Computed values

formula & system & method & remark & result \\
\hline
anatase TiO2(001) hydroxylated to 4.7 terminal OH groups/nm² & Ti atom (in C12H30N3Ti; bonded to 3 N, and to O of the surface) of the adsorbed product of the step O-H* + Ti(NEt2)4 → O-Ti(NEt2)3* + HNEt2, adsorption density 0.78 nm⁻² & HSE06 ΔSCF on r2SCAN+rVV10 geometries & its lab check passed, but had no case like this; the real surface's full reconstruction is left out; its calibration, in a metal, may not carry over; the product may have lower forms; less sure for a transition metal in a compound & core-level Ti 2p3/2 binding energy (from the vacuum level of the adsorbate-free surface, calibrated to one measured line) 460.75 eV \\
clean TiN(100) surface & surface Ti atom (bonded to 5 N, and to Cl of the adsorbate; 0.1 Å below the adsorbate-free surface's top heavy atom; one of 2 alike) beside the adsorbed product of the step BCl3 → BCl2* + Cl*, adsorption density 0.86 nm⁻² & RPBE ΔSCF on r2SCAN+rVV10 geometries & its lab check passed, but had no case like this; its calibration, in a metal, may not carry over; the product may have lower forms & core-level Ti 2p3/2 binding energy (from the Fermi level, calibrated to one measured line) 454.81 eV \\